A Si atom (in Cl3Si; bonded to 3 Cl, and to Ge of the surface) of reacted SiCl4 (split into Cl3Si (on Ge) and Cl (on Ge)) on clean Ge(100)-p(2×2) with buckled dimers (at a coverage of 0.78/nm²) was studied in PBEsol ΔSCF on r²SCAN+rVV10 geometries (remark: its lab check passed, but had no case like this; other products may be lower), where its Si 2p3/2 BE (vs. E_vac of the adsorbate-free surface, one-point calibration to experiment) equals 106.89 eV.
Within DFT (PBEsol), AlN (wurtzite), Mg content 8.33% and Zr content 8.33% of cation sites ((0001) film, +3% epitaxial strain, one Al40Mg4Zr4N48 SQS supercell) (remark: not checked against measurements) is found to have a lattice constant a of 3.278 Å and a c-axis length of 4.864 Å.
Within B2GP-PLYP-D3(BJ)//ωB97X-D3(BJ), the vapor-phase elimination of atomic Br from HfBr3 to give HfBr2 (remark: not checked against measurements) is found to have a bond dissociation energy (BDE) at 0 K of 4.56 eV.
Within unimolecular rate theory on r²SCAN-D4//PBE0-D3(BJ), gaseous CH3CHO (10 Pa diluted in 100 Pa N2) (remark: the same calculation in ωB97M-V missed its lab check on main-group rates; faster routes may be missing) is found to have an upper-limit log10 k_tot (k_tot in s⁻¹), single-step unimolecular dissociation, all channels, 100 °C of -29.6, an upper-limit log10 k_tot (k_tot in s⁻¹), single-step unimolecular dissociation, all channels, 200 °C of -20.2, an upper-limit log10 k_tot (k_tot in s⁻¹), single-step unimolecular dissociation, all channels, 300 °C of -14.1, an upper-limit log10 k_tot (k_tot in s⁻¹), single-step unimolecular dissociation, all channels, 400 °C of -9.9 and a temperature at which the upper bound on the total single-step unimolecular decomposition rate constant reaches 0.01 s⁻¹ of 745 °C.
V_Zn–2H near the a-HfO2/a-InGaZn4O7 interface (2.2 Å deep in a-InGaZn4O7, measured from interface 1) was studied in hybrid DFT (HSE06) (remark: one site in one model; the defect moves or rebonds away from this site; includes a wider rearrangement of the stack; the passivant doesn't stay bonded at the defect; not checked against measurements), where its energy change on passivation, atoms exchanged with H2 molecules, Fermi level at midgap of amorphous InGaZn4O7 (negative if exothermic) equals -4.73 eV.
An O atom (bonded to 3 Ga at 1.87 to 1.97 Å) (the 3rd highest in coupling of 3 such) in Ga2O3 with an amorphous structure (defect-free, melt-quenched sample 2) was studied in LAK on r²SCAN geometries (remark: such values missed their lab check; a learned potential made the glass), where its oxygen-17 quadrupolar coupling C_Q equals 3.09 MHz.
Within r²SCAN+rVV10, the etch step (*O)2SiF2 + HCl(g) → (*O)SiClF2 + *OH (HCl breaking the Si-O back bond) on α-quartz SiO2(0001) with 9.7 geminal silanols per nm² (1.44 nm² cell) (remark: this method missed its lab check on barriers; a higher saddle may lie on the way; the saddle covers only a later part of the step; the saddle covers only part of the step) is found to have an Ea,rev of 0.46 eV.
perovskite SrTiO3 with 1 Sn for Ti in 8 formula units (stress-free, space group R3, pseudocubic axes a ≤ b ≤ c, single domain at 0 K and fixed strain) was studied in DFT (PBEsol) (remark: the same calculation in r2SCAN+rVV10 missed its lab check; seems to include a switch that may be irreversible; the cell is polar, so this may be a frozen ferroelectric's response; omits the quantum motion that keeps real SrTiO3 non-polar), where its effective dielectric constant along the c axis over a ±1 MV/cm field range equals 217, its ΔPc at 1 MV/cm (E ∥ c, stiffer sense) equals 6.86 μC/cm2, its capacitive energy density on charging to 1 MV/cm along +c or −c, whichever is dielectrically stiffer equals 3.06 J/cm³, its ΔPc at 1 MV/cm (E ∥ c, softer sense) equals 31.38 μC/cm2 and its stored energy density W at E = 1 MV/cm (E ∥ c, softer sense) equals 7.90 J/cm³.
scandium-doped wurtzite AlN (25% of cation sites) ((0001) growth plane, 0% biaxial strain, one quasi-random Al36Sc12N48 simulation cell, free of domain walls) was studied in DFT (PBEsol) (remark: not checked against measurements), where its out-of-plane d33,f of a substrate-clamped film equals 10.56 pm/V.
the fourth intermediate in the aqueous cleavage of the Si-N bond of Si(NHSiH3)2F-NHSiH3 (a cluster model of silicon nitride) by water (helped by H2PO4⁻) (3 further explicit waters, etchant at 1 mol/L, associative path; at this point: adduct) was studied in ωB97M-V/SMD//B3LYP-D4, where its Si–N(leaving group) Wiberg bond index equals 0.43, its IAO charge on the central Si atom equals 1.79 e, its IAO charge q(N) of the leaving atom equals -0.94 e and its bond order (Wiberg) of the new Si–O linkage equals 0.66.
HfO2:Al (Pca2₁, 6.25% cation-site substitution, 1.56% of O sites vacant for charge balance) (uniform switching with polar-spacer interchange, (001) film, ε_biax = -3%, one quasirandom Hf30Al2O63 cell) was studied in DFT (r2SCAN) (remark: the same calculation in r2SCAN+rVV10 missed its lab check; real films switch at far lower fields), where its theoretical intrinsic coercivity from the steepest slope of the polarization-reversal path, forward equals 13.1 MV/cm and its theoretical intrinsic coercivity from the steepest slope of the polarization-reversal path, backward equals 10.0 MV/cm.
Within r²SCAN+rVV10//rev-vdW-DF2, the reaction Ru(acac)* → Ru(CH3C(O)CC(CH3)O)* + H* on Al-terminated RuAl(100) (acac: acetylacetonate) (remark: this method puts whole depositions too far uphill) is found to have an energy of reaction with all species adsorbed separately of 0.93 eV.
A C atom (in C7H20NSi, which has no bond to the surface; bonded to 3 H and C; one of 2 alike) of reacted SiMe3(NEt2) (turned into C7H20NSi (with H from the slab, with no bond to the surface)) on Ru(0001) slab with H adatoms in threefold fcc sites at full monolayer coverage (at a coverage of 0.99/nm²) was studied in r²SCAN ΔSCF on r²SCAN+rVV10 geometries (remark: its lab check passed, but had no case like this; other products may be lower; the hole is probably overscreened in this small cell; a charge-transfer final state, so the main line may lie higher), where its C 1s binding energy (referenced to the Fermi level, calibrated to one measured line) equals 286.30 eV.
An In atom (bonded to 5 O; 3.54 Å from the defect) at interstitial H (charge +1; as a hydroxyl; nearest metals Ga at 2.4 Å, Zn at 2.6 Å, In at 2.7 Å, Ga at 2.8 Å and In at 2.9 Å) in amorphous In-Ga-Zn-O (In:Ga:Zn = 2:2:1) was studied in DFT (r2SCAN) (remark: such values missed their lab check, which had only other elements; a learned potential made the glass), where its C_Q (e²qQ/h) of ¹¹⁵In equals 325 MHz and its EFG asymmetry parameter η equals 0.65.
the reactant complex of the gas-phase reaction HfCpCl3 + cyclo[OSiH2OSiH2] → Hf(OSiH2OSiH2(cyclo[CHCHCHCHCH]))Cl3 (singlet; second reactant: a molecular model of a siloxane ring of two Si; surface modeled: silica) was studied in ωB97X-D3(BJ), where its Hf-C bond length (bond that breaks during the reaction) equals 2.47 Å, its Mayer bond order for the hafnium–carbon bond that undergoes cleavage in the reaction equals 1.90, its Si-O bond length (bond that breaks during the reaction) equals 1.71 Å, its Mayer bond order for the silicon–oxygen bond that undergoes cleavage in the reaction equals 0.83, its Hf–O distance (bond formed in the reaction) equals 2.18 Å and its hafnium-oxygen bond order from Mayer analysis for the bond that the reaction forms equals 0.40.
Within LAK + Boltzmann transport with a constant mean free path, Ta3AlC2 [P63/mmc] (r2SCAN structure) (remark: the same calculation in r2SCAN missed its lab check) is found to have an effective carrier density derived from the magnitude of the averaged Hall coefficient at 295 K of 0.555 ×10²² cm⁻³ and a 295 K Hall mobility per nm of MFP of 1.28 cm2/V·s.
Within ωB97M-V/C-PCM//B3LYP-D4 with no outer waters, the displacement of one H2O from [Co(H2O)6]²⁺(aq) by C2H2N3⁻(aq) to form [Co(C2H2N3)(H2O)5]⁺(aq) (ligand, in any protonation state: 1,2,4-triazole) (remark: the same calculation in ωB97M-V/SMD missed its lab check) is found to have a log10 of the association constant at 25 °C of 12.2.
the vapor-phase elimination of atomic F from SiF2(NH2)2 to give SiF(NH2)2 was studied in ωB97M-V//ωB97X-D3(BJ) (remark: not checked against measurements), where its bond dissociation energy (BDE) at 0 K equals 7.11 eV.
Within PBEsol on rescaled r²SCAN geometries, a freestanding nanowire (growth direction [001], diameter 0.48 nm) of tetragonal Mo2N (dimolybdenum nitride) [No. 141] (12 atoms per unit cell, composition Mo8N4) (remark: not checked against measurements) is found to have a formation energy per atom relative to the parent bulk crystal at 0 K of 1.679 eV/atom and an excess energy per unit nominal surface area at 0 K of 2.74 J/m^2.
Within RPBE, Si-site Cu in orthorhombic ZrSi2 (zirconium disilicide) [No. 63] (Si 4c site with nearest-neighbor Si at 2.39 Å) (remark: not checked against measurements) is found to have a defect formation energy relative to the lowest-energy Cu site at the Zr-rich limit where a native defect becomes spontaneous of 0.00 eV, a defect formation energy relative to the lowest-energy Cu site at the Si-rich limit where a native defect becomes spontaneous of 0.62 eV and a defect formation energy relative to the lowest-energy Cu site, with chemical potentials halfway between their extremes of 0.00 eV.
CH2CH2OH* → CHCH2OH* + H* on Ir(111) was studied in rev-vdW-DF2 (remark: not checked against measurements), where its energy of reaction with all species adsorbed separately equals -0.12 eV.
Within ωB97X-D3(BJ), the gas-phase reaction SiCl(CH3)3 + Si(NH2)4 → Si(CH3)3(NH2) + SiCl(NH2)3 (second reactant: a molecular model of an amino group; surface modeled: silicon nitride) is found to have an interatomic distance R(Si-N) of the newly created bond in the first product of 1.73 Å, a MBO of the newly formed Si–N bond in product 1 of 1.15, a Hirshfeld atomic charge of silicon in product 1 of 0.41 e, a newly formed Si–Cl bond distance in product 2 of 2.07 Å, a Si-Cl Mayer BO (bond formed, product 2) of 1.10 and a Si Hirshfeld charge (product 2) of 0.44 e.
The Si self-interstitial in zinc-blende SiGe (an ordered alloy, charge -1, spin 1/2, about C1 symmetry, nucleus: Si with 4 Ge at 2.38 to 2.40 Å, 5.17 Å from the atom with the most spin, the higher in isotropic coupling's size of 2 such) was studied in hybrid DFT (HSE06) (remark: the state is in doubt; probably depends on the cell's size; the isotropic part lacks core polarization), where its A_iso(²⁹Si) equals -41.5 MHz and its axial component b of the ²⁹Si hyperfine tensor (A∥ = a + 2b) equals -0.52 MHz.
Within ωB97M-V//ωB97X-D3(BJ), the gas-phase dissociative ionization e⁻ + GeCl3(NMe2) → GeCl3⁺ + NMe2 + 2 e⁻ (remark: not checked against measurements) is found to have a thermochemical threshold at 0 K of 11.53 eV.
An O atom (neighbours Zn at 1.98 Å (which has 4 O), Zn at 2.11 Å (3 O), In at 2.13 Å (6 O), In at 2.16 Å (5 O); 2.82 Å from the defect) at an O vacancy (charge 0; the missing O was bonded to 2 In and 1 Zn; nearest metals Zn at 1.7 Å, In at 1.8 Å, In at 2.3 Å, Ga at 3.2 Å and Ga at 3.2 Å) in a-InGaZnO4 cooled at a rate of 270 × 10¹² K/s was studied in HSE06 ΔSCF on r²SCAN geometries (remark: not checked against measurements; a learned potential made the glass), where its O 1s core-level binding energy shift relative to the O average in the defect-free film equals -0.61 eV.
Within r²SCAN+rVV10//rev-vdW-DF2, the splitting of surface-bound SiH3Cl into adsorbed SiH2Cl and one hydrogen adatom on the silicon-terminated (112) face of tetragonal MoSi2 precovered with 14.5 fluorine atoms per square nanometer (1.24 nm² surface supercell) (remark: the same calculation in rev-vdW-DF2 missed its lab check on clean surfaces' barriers; the surface itself rearranges; the layer has a lower arrangement that the search missed; the layer rearranges into a higher form than its reference, and a lower one may exist; may include a further rebuilding of the surface) is found to have an activation energy from the adsorbed reactant of 1.44 eV.
the reaction MnI2(g) + e⁻ → MnI⁺(g) + I(g) + 2e⁻ was studied in ωB97M-V//ωB97X-D3(BJ) (remark: not checked against measurements; includes a large, rough spin-orbit shift), where its thermochemical threshold at 0 K equals 10.77 eV.
Within r²SCAN-D4//ωB97X-D3(BJ), the gas-phase ligand-exchange reaction ZrCl4 + AlH(CH3)2 → ZrHCl3 + Al(CH3)2Cl (remark: not checked against measurements) is found to have an enthalpy of reaction at 298 K of 30.6 kJ mol⁻¹.
Within DLPNO-CCSD(T)/CBS//B3LYP-D4 plus ωB97M-V/SMD solvation, Si–O bond cleavage in Si(OSiH3)(OH)2-OH (a cluster model of SiO2) by F⁻ in aqueous solution (extra explicit waters: 3, etchant: 1 M, mechanism: associative, path: alternative to the lowest found) (remark: this method missed its lab check) is found to have a ΔG‡ at 25 °C (maximum rise in G from the reactants or any prior minimum) of 92.6 kJ mol⁻¹.
Within r²SCAN+rVV10, a gain peak (mostly the symmetric C-H stretch of CH3 bonded to Al) in the infrared difference spectrum (after less before, reacting groups only, field normal to the surface, 20 cm-1 line width) of the step Si-H* + AlMe3 → Si-AlMe2* + CH4 on 2×1-reconstructed (100) face of silicon with one hydrogen atom chemisorbed on every dimer atom (1.2 nm² supercell) (remark: the product may have lower forms) is found to have an ω_harm of 2994 cm-1.
Within G0W0@r²SCAN + r²SCAN+rVV10 relaxation energies, Ge on Se's site in 2H-WSe2 [P63/mmc] (remark: not converged with the cell's size; not checked against measurements) is found to have a (−1/0) CTL above the VBM of 0.56 eV and a (−2/−1) CTL above the VBM of 1.20 eV.
Within r²SCAN+rVV10, AlMe2Cl adsorbed on 4H-SiC(0001), with one H on each top Si atom (coverage 1.02 per nm², intact) is found to have a surface deformation energy of 0.01 eV, an adsorbate deformation energy of 0.04 eV, a ΔE_int of the deformed adsorbate and slab of -0.43 eV and a nonlocal dispersion contribution to the adsorption energy of -0.27 eV.